[HSE06] beta-Si3N4, C interstitial defect, total magnetization (μB): 2 for q = 0, 1 for q = -1 (remark: such values missed their lab check): free-to-bound emission linewidth at 0 K (electron capture in charge state 0) = 0.48 eV, spectral width of the emission at T = 0 K (h⁺ capture, initial q = -1) = 0.57 eV
[HSE06] α-Al2O3, Pd atom occupying an Al lattice site, total magnetization (μB): 0 for q = +1, 1 for q = 0 (remark: such values missed their lab check): free-to-bound emission linewidth at 0 K (electron capture in charge state +1) = 0.81 eV, spectral width of the emission at T = 0 K (h⁺ capture, initial q = 0) = 0.72 eV
[DD-r2SCAN] baddeleyite-type HfO2, Te atom occupying an O lattice site, O site, CN = 4 (Hf), d_avg = 2.20 Å, M = 0 μB (q = +4), 1 μB (q = +3) (remark: it has rearranged away from the named sites; one charge is never the lowest (negative U); an unsure charge correction; such values missed their lab check): free-to-bound emission linewidth at 0 K (electron capture in charge state +4) = 0.53 eV
[DD-r2SCAN] diamond-cubic Ge (Fd-3m), Ag on Ge's site, net spin 0 μB at charge +1 and 1 μB at charge 0 (remark: the spin is unsure; depends on the cell's size; such values missed their lab check): free-to-bound emission linewidth at 0 K (electron capture in charge state +1) = 0.05 eV, spectral width of the emission at T = 0 K (h⁺ capture, initial q = 0) = 0.03 eV